Computed values

Crystal; Space group; System; Functional; Calculated band-gap energy [eV]; experiment
AuBi3O6; #10; -; LDA; 1.1; -
CaCu2SiP; I4mm; -; HISS; 0.0; -
NiRhAl2; #119; -; HSEsol; 0.0; -
In2ZrF6; #164; -2.4% (0001) biaxial strain; HSE; 3.8; -
xenotime-type LuAsO4; -; 6 GPa; HSE; 6.2; -
TiIrMgAl; #216; lattice parameters set to TiIrZnAl values; vdW-DF-cx; 0.9; -
SrPbSe2; #123; -; HSEsol; 1.2; -
Ba2Nb2O7; #12; -3% axial strain in the [010] direction; mBEEF; 5.0; -
HfPt2O6; #162; -; GGA-PBEsol; 1.6; -
BeZnSe2; R3m; +3% uniaxial strain along [0001], other dimensions held; HLE17; 2.9; -
ZrTe2; #166; -0.5% (0001) biaxial strain; r2SCAN+rVV10; 0.0; -
alpha-PbO; #129; -; GW (G0W0 from r2SCAN); 2.0; band gap = 1.9 eV (tetragonal, indirect)
Au3NbSe3Te; #160; -; r²SCAN; 0.9; -
CaAg2Se2; #164; lattice parameters set to CaAg2Te2 values; PBEsol+D3(BJ); 0.4; -
rock-salt TiN; Fm-3m; +3.6% shear strain between [001] and [110]; HSE; 0.0; unstrained TiN (rock-salt (B1), Fm-3m): band gap = 0 eV (a metal, no gap)
Mg4Co3PtSb4; P-43m; -; HISS; 0.0; -